DFT results

Formula; Space group; Case; Functional; Calculated band gap [eV]; experiment
copper scandium aluminum oxide Cu₃Sc₂AlO₆; P6₃/mcm; -; r²SCAN; 2.35; -
olivine-type BeAl₂O₄; -; start: r²SCAN; GW (G₀W₀@r2SCAN); 10.03; band gap = 9.0 eV (approximate value)